HSE06+D3 predicts that C2H6N10S2 (P-1) (biaxially strained by -0.5% in the (001) plane) has a V/N of 11 Å^3/atom.